Compound; Space group; Case; Theory; Cost of the cheapest exchange of two atoms by a learned potential, in cells that it relaxed and DFT didn't [eV]; Height of the lowest other order in the smallest cells, or in any if it lies clearly below the crystal, by a learned potential, in cells that it relaxed and DFT didn't [meV per atom]
NbTc2Ge; No. 225; pair: Ge Nb; a learned potential; 0.40; -1
Fe3Si; No. 221; pair: Fe Si; a learned potential; 1.35; 18